DFT results

Within PBE, a sheet of germanium selenide (GeSe) (strained -1% along both in-plane axes) is found to have an electron affinity (EA) of 3.38 eV.

indium aluminum phosphide (InAl5P6) (Pmm2) (lattice fixed to that of InAl5As6) was studied in PBEsol, where its direction-averaged hole mass mh (harmonic mean) equals 0.466 m₀, its Voigt–Reuss–Hill shear modulus equals 41.02 GPa, its VRH Young's modulus equals 96.86 GPa, its νH equals 0.180 and its longitudinal wave velocity of the polycrystalline aggregate equals 6.423 km/s.

Within LDA, HgPbSTe (P3m1) is found to have a mean atomic volume of 31.6 A^3/atom.

Within PBE, K8Te3Se (Pm-3m) is found to have a calculated Eg (direct) of 2.082 eV.

magnesium zinc oxide (Mg2Zn3O5) (Imm2) ((010) in-plane biaxial strain of +1.5%) was studied in rigid-ion Morse (force field), where its mean atomic volume equals 12.0 A^3/atom.

Within PBEsol, Sc3InN4 (R-3m) is found to have a direction-averaged hole mass mh (harmonic mean) of 0.388 m₀.

Within LDA, indium aluminum nitride (InAl5N6) (Cm) (remark: doubtful: it includes the strain energy of another functional's geometry) is found to have a formation energy from the elements of -1.40 eV atom⁻¹.

Within LDA, tetragonal lead(II) oxide is found to have an effective mass of electrons of 0.29 m₀.

barium lead zirconium oxide (BaPbZr2O6) (P4/mmm) (uniaxial strain ∥ [001]: +0.8%) was studied in RPBE, where its calculated Eg (direct) equals 3.522 eV.

tantalum niobium sulfide (Ta3NbS8) (Pmm2) ((010) in-plane biaxial strain of -0.5%) was studied in PBE+D3(BJ), where its strain energy per atom equals 0.976 meV per atom and its average in-plane stress (tensile positive) equals -1.389 GPa.

Within mBJ, Ge3Si3N8 (C2) (+2.4% [001] uniaxial strain, lateral dimensions fixed) is found to have a calculated Eg of 3.79 eV.

H2PbCr2As2O10 (C2/m) was studied in PBE, where its formation energy from the elements equals -1.43 eV atom⁻¹.